Computed values

Formula, Space group, Case, Method, Remark, Result, experiment
Ta4IrRuAl6, P-3m1, -, BEEF-vdW, doubtful: it includes the strain energy of another functional's geometry, mixing energy relative to Ta2RuAl3 and Ta2IrAl3 in the P63/mmc structure -0.190 meV/atom, -
Ti3Si, Cmcm, "Ge substituting for Si, 1 in 8", DFT (PBEsol), -, mean density of states in a window of roughly ±0.4 eV centred on EF 1.069 states/eV per atom, -
B4 C4 La1, P-6m2, -, MACE-MPA-0 (machine-learned potential), doubtful: the cell and its end members may not have kept one structure, mixing energy relative to LaC8 and LaB8 in the P6/mmm structure -336.8 meV/atom, -
Al4 Ga2 La1, Cmmm, "(100) facet, 8.5 Å thick layer", DFT-LDA, doubtful: it includes the strain energy of another functional's geometry, E_surf 1.03 J/m2, -
1T-NbS2, -, -, optPBE-vdW, -, mean atomic volume 20.1 A^3/atom, -
Pb2SeS, P4/nmm, "Sb substituting for Pb (next to 1 S and 5 Se), 1 in 16", DFT (r2SCAN), -, unit-cell edge length a 4.296 Å; cell length c 12.10 Å; average bond length at the dopant site (6 nearest neighbors) 2.937 Å; volumetric strain based on volume per atom -0.724 %, -
Ni3Au2CuSn6, P-3m1, "(10-10) surface, 10.6 Å film", DFT (r2SCAN), -, electron work function 4.49 eV, -
Fe1 In2 O4, I41/amd, -, hybrid DFT (HSE06), -, mean density of states in a window of roughly ±0.4 eV centred on EF 0.102 states/eV per atom; DOS spin polarization near EF -98.06 %; highest spin magnetic moment among all atomic sites 3.477 μB, -
Ge1 Pb3 Se4, Pm, -, rVV10, -, bulk modulus B 27 GPa, -
IrZnGa, P-62m, -, DFT (PBEsol), -, mean density of states in a window of roughly ±0.2 eV centred on EF 0.365 states/eV per atom; modulus of rigidity (Hill average) 50.63 GPa; VRH Young's modulus 138.5 GPa; C11 265.5 GPa; C12 184.4 GPa; C13 115.1 GPa, -
Cu2 Hf1, P6/mmm, "(10-11) facet, 15.6 Å thick layer", r2SCAN+SOC, -, mean density of states in a window of roughly ±0.2 eV centred on EF 0.591 states/eV per atom, -
Cu2 Mg1 Zn4, R-3m, "(10-11) facet, 10.8 Å thick layer", hybrid DFT (HSE06), "doubtful: the cells may differ in a second way, such as a distortion that only some of them made, so their differences needn't come from the stated change", mean density of states in a window of roughly ±0.2 eV centred on EF 0.259 states/eV per atom, -
Hf1 Ru2 Si2, I4/mmm, "(100) facet, 4.0 Å thick layer", DFT (PBEsol), -, E_surf 2.45 J/m2, -
Al4 Ge2 Y3, P31m, "neutral aluminum-on-germanium antisite defect, pure-element reservoirs, 27-atom supercell", DFT (PBEsol), -, formation energy 0.93 eV, -
In5AlP5Sb, P3m1, "Ge substituting for P (site 2 of 5), 1 in 15", DFT (r2SCAN), -, unit-cell edge length a 4.192 Å; cell length c 20.77 Å; average bond length at the dopant site (4 nearest neighbors) 2.544 Å; volumetric strain based on volume per atom 0.199 %, -
Br3 Cd1 Tl1, Pnma, -, HISS, -, computed band gap Eg 3.76 eV, -
BaSr3IrS6, R-3c, -, DFT (r2SCAN), -, mean atomic volume 24.8 A^3/atom, -
ordered Hf0.125Zr0.25Ti0.625N, R3m, "oxygen on the nitrogen site (site 6 of 8), x_O = 12.5%", HISS, -, mean density of states in a window of roughly ±0.4 eV centred on EF 0.299 states/eV per atom, -
O1 Sc6 Sn2, P-3m1, "(0001) facet, 20.4 Å thick layer", OFR2, -, electron work function 3.78 eV, -
Bi1 Cl6 Cs1 Pb1, P312, "(11-20) facet, 14.6 Å thick layer", r2SCAN+rVV10, -, E_surf 0.18 J/m2, -
orthorhombic perovskite SrSnO3, Pnma, "aluminum on the tin site, site fraction 1/8", hybrid DFT (HSE06), -, computed maximum bandgap in the neighbourhood of the Fermi energy 3.003 eV; computed ε(lowest unoccupied) − ε(highest occupied) 0.513 eV; net spin magnetization integrated over the cell 1 μB; highest spin magnetic moment among all atomic sites 0.216 μB, undoped SrSnO3 (Pnma): band gap 4.16 eV
MgZn6Te7, R3m, "neutral Zn vacancy (site 2 of 6), 42-atom cell, from the pure elements", DFT (PBEsol), -, formation energy 2.31 eV, -
WMnPd14, P4/mmm, "neutral Pd vacancy (site 4 of 5), 32-atom cell", r2SCAN+rVV10, -, mean density of states in a window of roughly ±0.4 eV centred on EF 0.920 states/eV per atom; DOS spin polarization near EF -1.71 %; net spin magnetization integrated over the cell 8.94 μB; highest spin magnetic moment among all atomic sites 4.202 μB, -
Ga2 Se2 Sr1 Te2, Cccm, -, hybrid DFT (HSE06), -, computed maximum bandgap in the neighbourhood of the Fermi energy 1.755 eV; computed ε(lowest unoccupied) − ε(highest occupied) 1.755 eV, -